- Nd(IO3)3 (space group P21/c): r²SCAN shifted to the HSE06 gap b-axis refractive index at 589 nm 2.01, principal index of refraction at λ = 589 nm with vibration direction 5° from c 2.05, refractive index at 589 nm nearly normal to the bc plane 2.12